Calculated properties

Nb₆SbSi in F4₁32 by r²SCAN -> density 8.37 g/cm³, energy above competing phases 37 meV/atom, cohesive energy 6.12 eV/atom, states at Fermi level 0.81 per eV per atom
MgBe2Te3 in Cc by r2SCAN+rVV10 -> density 4.57 g/cm³, energy above competing phases 45 meV/atom, cohesive energy 3.46 eV/atom
Mg₃MoN₂O₂ in P6₃/mmc by r²SCAN -> density 5.06 g/cm³, energy above competing phases 4 meV/atom, cohesive energy 5.28 eV/atom
BaF₄Yb in I4₁/amd by r²SCAN -> density 6.37 g/cm³, energy above competing phases 34 meV/atom, cohesive energy 5.33 eV/atom
CuIS₂Zn₂ in P3m1 by r²SCAN -> density 4.87 g/cm³, energy above competing phases 58 meV/atom, cohesive energy 3.00 eV/atom
GeOsS in Pmn2₁ by r2SCAN+rVV10 -> density 10.26 g/cm³, energy above competing phases -25 meV/atom, cohesive energy 5.57 eV/atom
In₃Te₉Y₄ in R-3m by vdW-DF3-opt2 -> density 5.86 g/cm³, energy above competing phases 77 meV/atom, states at Fermi level 0.39 per eV per atom
MgO₈P₂Ti in C2/m by r²SCAN -> density 3.30 g/cm³, energy above competing phases 34 meV/atom, cohesive energy 5.77 eV/atom
NOsW₂ in P-6m2 by r²SCAN -> density 18.91 g/cm³, energy above competing phases -38 meV/atom, cohesive energy 7.51 eV/atom, states at Fermi level 0.34 per eV per atom
HfWTe in P4/nmm by r2SCAN+rVV10 -> density 12.53 g/cm³, energy above competing phases 238 meV/atom, cohesive energy 6.19 eV/atom, states at Fermi level 0.26 per eV per atom
C₅Si₂ in Pna2₁ by r²SCAN -> density 2.24 g/cm³, energy above competing phases 1237 meV/atom, cohesive energy 5.71 eV/atom
Nb₃O₁₄Pr₃Sr₂ in C2 by r²SCAN -> density 5.76 g/cm³, energy above competing phases 34 meV/atom
SrAl2Ge2 in P-3m1 by r2SCAN+rVV10 -> density 4.16 g/cm³, energy above competing phases -120 meV/atom, cohesive energy 4.01 eV/atom, states at Fermi level 0.06 per eV per atom
FeO₈SbSn₂ in P2 by r2SCAN+U -> density 6.60 g/cm³, energy above competing phases 18 meV/atom
AgMgPd₂ in I4/mmm by r²SCAN -> density 9.03 g/cm³, energy above competing phases 11 meV/atom, cohesive energy 3.63 eV/atom, states at Fermi level 0.24 per eV per atom
Cu₂O₄Ti in Imma by r2SCAN+U -> density 5.26 g/cm³, energy above competing phases 113 meV/atom